First-principles data

compound  space group  case  functional  result
MgO2V  R-3m  -  r2SCAN+U  Mg RMS displacement per axis at 0 K 0.047 Å; V RMS displacement per axis at 0 K 0.037 Å; O RMS displacement per axis at 0 K 0.051 Å
CaIn2Pd3  P63/mmc  -  DFT (r2SCAN)  mean on-site force constant Φii of Ca 72 N/m; mean on-site force constant Φii of Pd 83 N/m; mean on-site force constant Φii of In 115 N/m
ErP  Fm-3m  -  DFT (r2SCAN)  relative increase in electrical resistivity with temperature at 300 K 0.41 % per K; 77 K resistivity 2.2 micro-ohm cm; resistivity of a 8 nm nanowire along the most favorable of the three axes at 300 K 100 micro-ohm cm; current-weighted electron mean free path at 300 K 29 nm; τ_Drude (300 K) 42 fs; electronic part of the thermal conductivity at 300 K derived from the electrical resistivity via the W–F law 26 W/m·K
CuF6Sn  P-1  -  r2SCAN and HSE06  static dielectric constant ε0 5.3
SrCaAl2Si2N6  P1  holes  HSE06 + spin-orbit coupling  Seebeck coefficient at 600 K and a carrier concentration of 1e+18 cm⁻³ 651 uV/K; Seebeck coefficient at 600 K and a carrier concentration of 1e+19 cm⁻³ 453 uV/K; Seebeck coefficient at 600 K and a carrier concentration of 1e+20 cm⁻³ 258 uV/K; Seebeck coefficient at 600 K and a carrier concentration of 1e+21 cm⁻³ 94 uV/K
AuNa3O2  P42/mnm  -  DFT (r2SCAN)  Na RMS displacement per axis at 0 K 0.069 Å; Au RMS displacement per axis at 0 K 0.037 Å; O RMS displacement per axis at 0 K 0.061 Å
monoclinic double perovskite HoNbO6Sr2  -  at 600 K  DFT (r2SCAN)  median mean free path of heat-carrying phonons 9.7 nm; median speed of heat-carrying phonons 2.8 km s⁻¹; median τ of heat-carrying phonons 3.0 ps
AuCrS2  R-3m  at 300 K  DFT (r2SCAN)  phonon frequency at 50% of cumulative κ_lat (grain size 100 nm) 103 cm-1; phonon frequency at 90% of cumulative κ_lat (grain size 100 nm) 222 cm-1